{"compound": "zinc-blende cadmium sulfide", "system": "substitutional W on the Cd site (W(Cd)), 1 in 16", "method": "HSE06", "remark": "doubtful: the run may have ended in a false, metastable or unconverged electronic or spin state", "theoretical widest gap in the density of states around EF [eV]": 2.109, "theoretical energy gap between occupied and unoccupied states [eV]": 0.000, "total spin moment ms of the cell [μB]": 0.250, "highest spin moment of any atom [μB]": 0.190, "experiment": "undoped CdS (sphalerite, F-43m): band gap 2.42 eV (298 K)"}
{"compound": "Ga₂AgRh₂", "space_group": "No. 127", "system": "neutral Rh-on-Ag antisite (Rh(Ag)), 30-atom cell, from the pure elements", "method": "r2SCAN+SOC", "remark": "doubtful: it includes the strain energy of another functional's geometry", "formation enthalpy [eV]": 0.21}
{"compound": "Au₄Ni₃", "space_group": "No. 139", "system": "neutral Ni vacancy (V(Ni)) (13-fold site), 35-atom cell", "method": "r2SCAN", "DOS within ~0.4 eV of EF [states/eV per atom]": 0.799, "spin polarisation near the Fermi level [%]": -61.36, "total spin moment ms of the cell [μB]": 9.04, "highest spin moment of any atom [μB]": 0.757}
{"compound": "CuIn", "space_group": "I4/m", "system": "neutral In vacancy, 24-atom cell", "method": "r2SCAN+SOC", "DOS within ~0.4 eV of EF [states/eV per atom]": 0.378}
{"compound": "α-titanium", "space_group": "No. 194", "method": "HISS", "DOS within ~0.4 eV of EF [states/eV per atom]": 0.637}
{"compound": "La6NO5", "space_group": "C2/m", "system": "(010) surface, 5.4 Å film", "method": "r2SCAN", "surface formation energy [J/m2]": 1.34}
{"compound": "Y₂NO", "space_group": "No. 166", "method": "SevenNet-0 (machine-learned potential)", "remark": "without LO-TO splitting", "top zone-centre optical mode [1/cm]": 355}
{"compound": "RhAuO₂", "space_group": "No. 194", "system": "(101̄0) surface plane, 5.3 Å film", "method": "HSE06", "electron affinity χ [eV]": 4.33}
{"compound": "Ni₅PdPt₂", "space_group": "No. 160", "system": "substitutional Ag on the Ni site (Ag(Ni)) (site 1 of 5), 20% Ag", "method": "MS1", "DOS within ~0.4 eV of EF [states/eV per atom]": 0.572, "spin polarisation near the Fermi level [%]": -36.99, "total spin moment ms of the cell [μB]": 4.064, "highest spin moment of any atom [μB]": 1.067}
{"compound": "Li₈O₂BrCl₃", "space_group": "No. 38", "method": "HSE06", "mean bond length at the Cl site for 9-fold coordination [Å]": 2.715}
{"compound": "GaAgPtMg", "space_group": "No. 216", "system": "(110) surface plane, 4.5 Å film", "method": "MS-PBEl", "remark": "doubtful: it includes the strain energy of another functional's geometry", "surface formation energy [J/m2]": 0.86}
{"compound": "W₂GeSi₃", "space_group": "No. 11", "system": "substitutional Al on the Ge site (Al(Ge)), 1 in 4", "method": "r2SCAN", "length of lattice vector a [Å]": 4.573, "cell length b [Å]": 4.572, "unit cell dimension c [Å]": 7.924, "⟨d⟩ from the doped site to its 10 NNs [Å]": 2.647, "ΔV/V (per-atom volumes) [%]": -0.078}
{"compound": "Ni₃CoFe", "space_group": "No. 8", "method": "WC", "remark": "doubtful: it includes the strain energy of another functional's geometry", "E_f [eV/atom]": -0.03}
{"compound": "MoNbO₄", "space_group": "No. 119", "method": "SOGGA11", "DOS within ~0.4 eV of EF [states/eV per atom]": 0.275}
{"compound": "ZnCd₂MgS₄", "space_group": "No. 160", "system": "(112̄0) surface plane, 10.0 Å film", "method": "HSE06", "theoretical band-gap energy [eV]": 3.06}
{"compound": "PbKP", "space_group": "No. 186", "system": "(112̄0) surface plane, 8.3 Å film", "method": "r2SCAN+SOC", "remark": "doubtful: it includes the strain energy of another functional's geometry", "surface formation energy [J/m2]": 0.46}